r2SCAN meta-GGA gives Al₅W(112̄0) (space group P6₃22, No. 182) (terminated by 3 Al, with W₂Al₄ beneath) a surface energy of 1.61 J/m2.
r2SCAN with HSE06 band edges gives La on Ca's site in Sr6CaZr(BO3)6 (space group R-3) (remark: further charges may be stable) an emission width at 300 K (hole capture at charge 0) of 0.78 eV.